First-principles data

| Compound | Symmetry | System | Method | Remark | Result |
|---|---|---|---|---|---|
| AlP | F-43m, #216 | (111)-oriented surface, 19.0 Å thick slab, stepped cut, 7.74 × 7.74 Å surface cell, γ = 60°, P atom 0.87 Å below the topmost atom on one of the two faces | DFT-r2SCAN | may depend on the slab's thickness | net Bader charge -2.08 e; shortest phosphorus-aluminum distance 2.307 Å |
| AlN | P63mc, #186 | (0001)-oriented surface, 19.9 Å WZ slab, stepped termination (2D cell 6.21 Å, 6.21 Å, 60°), Al site 1.24 Å inward of one face's outermost atom | DFT-r2SCAN | may depend on the slab's thickness | net Bader charge 2.42 e; shortest aluminum-nitrogen distance 1.96 Å |
| SnAu | P63/mmc, #194 | (10-10)-oriented surface, NiAs-type structure, 18.9 Å slab, cut between atomic planes 1.26 Å apart, with Sn outermost on both sides, reconstructed in a cell of 4.36 × 11.21 Å, for the Sn atom 0.15 Å below the outermost atom | DFT-r2SCAN | - | net Bader charge 0.66 e; shortest tin-gold distance 2.772 Å |
| IrSi | Pnma, #62 | (100)-oriented surface, MnP-type structure, axes b < a < c, 16.6 Å slab, with a stepped cut in a cell of 6.50 × 7.06 Å at 63°, on one of the slab's two faces, for the Ir atom 0.69 Å below the outermost atom | DFT-r2SCAN | - | net Bader charge -1.17 e; shortest iridium-silicon distance 2.264 Å |
| AlCo | Pm-3m, #221 | (111)-oriented surface, 16.3 Å thick slab, stepped cleavage, 3.99 × 6.91 Å surface cell, Al atom 0.52 Å below the topmost atom | DFT-r2SCAN | - | net Bader charge 1.54 e; shortest aluminum-cobalt distance 2.408 Å |
| SnCu3 | Pmmn, #59 | (100)-oriented surface, D0a structure, axes b < c < a, 16.4 Å slab, with a stepped cut in a cell of 4.28 × 9.56 Å, for the Cu atom 1.05 Å below the outermost atom | DFT-r2SCAN | - | net Bader charge -0.10 e; minimum Cu-Cu distance 2.408 Å |
| CaO | Fm-3m | (211) surface, 15.6 Å slab, with a stepped cut in a cell of 6.78 × 8.30 Å, for the Ca atom 1.00 Å below the outermost atom | DFT-r2SCAN | - | net Bader charge 1.47 e; shortest calcium-oxygen distance 2.13 Å |